Computed values

## hydroxylated monoclinic HfO2(-111) with terminal and bridging OH densities of 2.3 and 2.3 nm⁻² respectively, band of the C-C stretch of CH3 bonded to C (mixed with the rock of CH3 bonded to C; the higher in wavenumber of 2 such; one mode per cell) at the reacting site after the step O-H* + Ru(EtCp)(dmpd) → O-Ru(EtCp)* + Hdmpd (dmpd = 2,4-dimethylpentadienyl), 1.3 nm² cell
rev-vdW-DF2 results
remark: the product may have lower forms
mean length of the stretching bonds: 1.527 Å

## the reaction chd* → cyclo[CH2CHCHCHCHCH]* + H* on Rh(111) precovered with 1.9 (EtCp) per nm², 1.57 nm² cell, chd: 1,3-cyclohexadiene
RPBE//rev-vdW-DF2 results
remark: the clean surface's cell may differ in width; the clean surface's value is doubtful
energy of the transition state less that on the clean surface, both relative to the gas: 0.62 eV

## restructured C54 TiSi2(001) with 7.7 Br nm⁻² adsorbed on the initially bare surface, 1.57 nm² cell
r2SCAN+rVV10 results
remark: a rebuilt layer, which a real surface needn't reach; from a provisional projection
mean ICOHP of the intact back bonds to Si before the modification (lifted surface Ti bonded to 4 Br of the added atoms): -2.27 eV
mean ICOHP of the intact back bonds to Si after the modification (lifted surface Ti bonded to 4 Br of the added atoms): -2.13 eV

## interstitial F near the interface of HfO2/SiO2 on Si(001) (model 2), 0.2 Å into the amorphous SiO2 from interface 3, the second interface of SiO2 with HfO2, bonded to 1 Hf at charge -1, Fermi level at the VBM of Si, against F2 molecules
DFT-r2SCAN results
remark: one site in one model; not checked against measurements
formation energy (charge -1): -3.28 eV

## interface-adjacent H interstitial in the SiO2/GaN(1-100) heterostructure, 4.6 Å into the amorphous SiO2 from interface 1, bonded to 1 O at charge +1, bonded to 1 Si at charge -1, Fermi level at the VBM of GaN, against H2 molecules
DFT-HSE06 results
remark: one site in one model; not checked against measurements
formation energy (charge 0): 2.28 eV

## amorphous InGaZnO4 cooled from the melt at 3 K/ps, Ga atom (bonded to 4 O; 3.92 Å from the defect) at interstitial H (charge -1; as a hydroxyl; nearest metals Zn at 2.5 Å, In at 2.5 Å, Zn at 2.5 Å, In at 2.6 Å and Zn at 2.6 Å)
DFT-r2SCAN results
remark: not checked against measurements; a learned potential made the glass; it may ionize in a larger cell; metals trap two of the electrons, and in HSE06 such forms are almost never as stable as charge +1; includes a lasting rearrangement of the glass; without the cell's charged background, about 0.2 eV higher per unit of positive charge; with the core hole its sign may differ
initial-state Ga 1s binding-energy shift (relative to its element's mean in the defect-free film): -0.11 eV
initial-state Ga 1s binding-energy shift (relative to the same atom without the defect): -0.21 eV

## interstitial hydrogen in amorphous indium gallium zinc oxide (In:Ga:Zn = 1:1:4), 156-atom sample no. 2
DFT-r2SCAN results
remark: a learned potential made the glass; the activation energy is too high, to judge by measurements
long-range migration barrier from the deepest site (charge +1): 1.16 eV

## amorphous In-Ga-Zn oxide (In:Ga:Zn = 5:1:6), O atom (neighbours Zn at 1.94 Å (which has 4 O), Zn at 2.00 Å (4 O), In at 2.11 Å (4 O), In at 2.11 Å (6 O); 2.87 Å from the defect) at an O vacancy holding two H (charge 0; as two H on metals; the missing O was bonded to 1 In and 2 Zn; nearest metals Zn at 1.9 Å, In at 2.1 Å, Zn at 2.1 Å, Zn at 2.8 Å and Zn at 3.0 Å)
LAK ΔSCF on r2SCAN geometries results
remark: not checked against measurements; a learned potential made the glass; includes a lasting rearrangement of the glass
core-level O 1s binding-energy shift (relative to its element's mean in the defect-free film): -0.23 eV

## rhombohedral LaAlO3 [R-3c], vanadium (V, which isn't a vacancy) on Al's site
DFT-HSE06 results
remark: less sure for a partly filled d or f shell; r2SCAN misplaces the host's 4f levels; the host's gap may be too narrow; this method missed its lab check
transition level above valence band (+2/+1): 1.62 eV
transition level below conduction band (+2/+1): 3.85 eV
transition level above valence band (+1/0): 2.73 eV
transition level below conduction band (+1/0): 2.75 eV
transition level above valence band (0/-1): 4.29 eV
transition level below conduction band (0/-1): 1.19 eV

## product complex of the gas-phase reaction Ru(C2H5)Cp(CO)2 + SiH(OSiH3)3 → RuH(C2H5)(CO)2 + Si(OSiH3)3(cyclo[CHCHCHCHCH]), singlet; second reactant: a molecular model of a hydride; surface modeled: silica
PW6B95-D3(BJ)//ωB97X-D3(BJ) results
remark: not checked against measurements
enthalpy at 298 K relative to the separated reactants: 80.6 kJ/mol

## bare Ti(0001), C atom (in C3H7Si; bonded to 2 H and Si, and to 3 Ti of the surface; one of 2 alike) of reacted SiMe3Cl (split into C3H7Si (on Ti), 2 × H (on Ti) and Cl (on Ti)), coverage 0.84 per nm²
RPBE ΔSCF on r2SCAN+rVV10 geometries results
remark: not checked against measurements; other products may be lower
core-level C 1s binding-energy shift (relative to C bonded to 3 H and Si in gaseous SiMe3Cl, after adding the adsorbate-free surface's work function): -2.19 eV

## amorphous GeSe, one He atom, at one cell's bottleneck, in a ring of 11 Ge and 5 Se atoms, centred 2.15 Å from the nearest atom of the undisturbed glass, closest contact He to Se 2.54 Å
r2SCAN+rVV10 results
remark: not checked against measurements; a learned potential made the glass
barrier to permeation (highest point of the easiest path through the glass, relative to the free gas): 0.64 eV
barrier to diffusion (highest point of the easiest path through the glass, relative to the lowest site): 0.58 eV
zero-point correction to the barrier to permeation: 0.05 eV

## otherwise clean 2×2-reconstructed GaAs(111)A, reaction AsH2C(CH3)3(g) + Cl* → AsHC(CH3)3* + HCl(g) (exchange with a surface group; the molecule's H atom bonds to the surface group's Cl atom, and the rest of the molecule stays on the surface) at a surface Ga atom, a neighbouring As bears H, 1.66 nm² cell
r2SCAN+rVV10 results
H-Cl distance at the transition state (a bond that the reaction forms): 1.33 Å
As-H distance at the transition state (a bond that the reaction breaks): 2.37 Å
Ga-Cl distance at the transition state (a bond that the reaction breaks): 3.51 Å
lower bound on the transition state's imaginary frequency: 21 cm-1

## amorphous Al2SiO5, reaction Si-O + HCl → Si-Cl + H-O of one molecule with one Si-O bond, at one 1.63 Å bond picked as typical, with the attacked Si bonded to 4 O, and the leaving O to 2 Si at an angle of 137° to the bond
r2SCAN+rVV10 results
remark: a learned potential made the glass; other bonds change too; includes a lasting rearrangement of the glass
zero-point correction to the energy of the molecule beside the bond before it reacts (relative to the free gas and the empty glass): 0.06 eV
zero-point correction to the transition-state energy (relative to the free gas and the empty glass): 0.11 eV
zero-point correction to the reaction energy (from the free gas and the empty glass): 0.13 eV

## a Si dangling bond (backed by one Ge, one O and one Si) near the interface of HfO2/SiO2 on Si0.5Ge0.5(001) strained to Si, 0.4 Å into the Si0.5Ge0.5 from interface 4, the lower (001) face of Si0.5Ge0.5 against SiO2, total charge -1, reaction: Si-H + H in a bond of the channel → bare Si + H2
r2SCAN + harmonic transition-state theory results
remark: one path at one site in one model; the bonds that change differ from those named; only H's modes are counted; no tunnelling; the same calculation in HSE06 missed its lab check
kinetic isotope effect on the forward rate, hydrogen over deuterium (at 125 °C): 3.0
kinetic isotope effect on the forward rate, hydrogen over deuterium (at 400 °C): 2.0
kinetic isotope effect on the reverse rate, hydrogen over deuterium (at 125 °C): 3.0
kinetic isotope effect on the reverse rate, hydrogen over deuterium (at 400 °C): 2.4

## splitting of chemisorbed CH3Cl into adsorbed CH3 and a chlorine adatom on Al-terminated NiAl(100)
r2SCAN+rVV10//rev-vdW-DF2 results
remark: the same calculation in rev-vdW-DF2 missed its lab check
activation barrier from the adsorbed reactant: 0.12 eV
energy of the transition state relative to the gas-phase reactant: -0.42 eV

## amorphous In-Ga oxide (In:Ga = 1:5), Ga atom (bonded to 4 O; 3.95 Å from the defect) at an O vacancy (charge +2; the missing O was bonded to 1 In and 2 Ga; nearest metals Ga at 1.7 Å, Ga at 2.3 Å, In at 2.5 Å, Ga at 3.0 Å and Ga at 3.2 Å)
DFT-r2SCAN results
remark: not checked against measurements; a learned potential made the glass; without the cell's charged background, about 0.2 eV higher per unit of positive charge; with the core hole its sign may differ
initial-state Ga 1s binding-energy shift (relative to its element's mean in the defect-free film): -0.09 eV
initial-state Ga 1s binding-energy shift (relative to the same atom without the defect): -0.25 eV

## (110) NiF2, reaction Ni* + 2 F* + 2 HI(g) → Ni vacancy + NiI2(g) + 2 HF(g) at a top Ni atom (originally bonded to 5 F), 1.20 nm² cell
HSE06-D3(BJ)//r2SCAN+rVV10 results
remark: r2SCAN+rVV10 missed its lab check on which materials etch
overall reaction energy per atom removed: 3.47 eV

## zinc-blende InP [F-43m], N on P's site next to O on P's site, charge +1, Cs symmetry, local vibrational mode: the 3rd highest of 6, shared by the defect's N and O
DFT-r2SCAN results
remark: the structure may be metastable in r2SCAN
share of the mode's kinetic energy (on the defect's N): 0.60
share of the mode's kinetic energy (on the defect's O): 0.32
angle of the motion from a ⟨111⟩ direction (for the defect's N): 3 degrees

## the reaction Al(C2H5)3I* → Al(C2H5)2I* + C2H5* on Al-terminated D023-ZrAl3(110)
RPBE//rev-vdW-DF2 results
remark: an earlier saddle may be higher; a reactant or product has no intact minimum
activation barrier from the adsorbed reactant: 0.42 eV

## a Ge dangling bond (backed by three Si) near the interface of SiO2 on relaxed Si0.75Ge0.25(001), 0.5 Å into the Si0.75Ge0.25 from interface 2, total charge 0, reaction: Ge• + HCl → Ge-Cl + H
r2SCAN+rVV10 results
remark: one path at one site in one model; the released atom ends up bonded, not free; not checked against measurements
energy of the initial state relative to the neutral dangling bond alone and HCl in the gas: -0.29 eV
energy of the transition state relative to the neutral dangling bond alone and HCl in the gas: 0.53 eV
energy of the final state relative to the neutral dangling bond alone and HCl in the gas: -0.18 eV

## amorphous phase of In-Ga-Zn-O with 2:3:1 cation stoichiometry, Ga atom (bonded to 4 O; 2.95 Å from the defect) at an O vacancy holding two H (charge 0; as two H on metals; the missing O was bonded to 2 In and 1 Ga; nearest metals Ga at 1.8 Å, In at 2.1 Å, In at 2.5 Å, Ga at 3.0 Å and Zn at 3.0 Å)
DFT-r2SCAN results
remark: such values missed their lab check; a learned potential made the glass; the sign means little, as η is near 1
quadrupole coupling C_Q of ⁷¹Ga: 6.5 MHz
field-gradient asymmetry η: 0.93

## Si, bismuth substitutional paired with a platinum substitutional, net spin 0 μB at charge +1 and 1 μB at charge 0
r2SCAN + one-dimensional multiphonon theory with HSE06 coupling results
remark: the spin is unsure; the carrier changes its orbital on the way; from an extrapolated curve; other routes probably dominate; such values missed their lab check badly, and real capture can be far faster
direct multiphonon capture cross-section at 300 K (electron capture at charge +1): 1.5e-18 cm²

## monoclinic Ga2O3, substitutional aluminum impurity at the gallium site paired with an oxygen vacancy, on the Ga site with 6 O neighbours at a mean 2.00 Å and the O site with 4 Ga neighbours at a mean 2.01 Å, net spin 0 μB at charge +2 and 1 μB at charge +1, in a metastable form at charge +1
HISS results
remark: one charge is never the lowest (negative U); it has rearranged away from the named sites; the pair isn't bound at some charges; from an extrapolated curve; such barriers missed their lab check, and real ones can be far lower
classical capture barrier from the configuration-coordinate curves (electron capture at charge +2): 0.03 eV
Marcus capture barrier (electron capture at charge +2): 0.05 eV